Calculated properties

DFT-HSE06 gives reidite-type hafnium(IV) silicate a computed bandgap energy of 6.73 eV. Experiment gives HfSiO4 (amorphous) a band gap of 6.0 eV.
HISS gives In<sub>2</sub>Al<sub>2</sub>As<sub>3</sub>Sb (R3m, No. 160) (uniaxial [1-100] strain of +3%, laterally clamped) a computed bandgap energy of 0.48 eV.
SCAN0 predicts that aluminum orthoarsenate (Cmcm, No. 63) has a computed bandgap energy of 6.19 eV.
PBE0-1/3 gives NiZrF6 (Fm-3m) a computed bandgap energy of 9.03 eV.
HSE03 predicts that ZrMo (P4/nmm, No. 129) has a computed bandgap energy of 0.00 eV.
DFT-HSE06 gives ZrWSi (Ima2, No. 46) a computed bandgap energy of 0.00 eV.
DFT-HSE06 gives Zr2CuHg (P4/mmm) a computed bandgap energy of 0.00 eV.
DFT-HSE06 gives LuSc<sub>3</sub>N<sub>4</sub> (P-43m, No. 215) a computed bandgap energy of 3.46 eV.
DFT-HSE06 gives InAl<sub>2</sub>P<sub>2</sub>As (I-4m2, No. 119) (uniaxial [110] strain of -3.6%) a computed bandgap energy of 1.86 eV.
SG4 gives Sn3Si2Ge2C3 (Cm) a computed bandgap energy of 0.00 eV.
DFT-HSE06 predicts that TiRh<sub>3</sub>In<sub>2</sub> (P4/mmm, No. 123) has a computed bandgap energy of 0.00 eV.
DFT-PBEsol gives Mg2SeTe (P3m1) (at 4.5 GPa) a computed bandgap energy of 1.92 eV.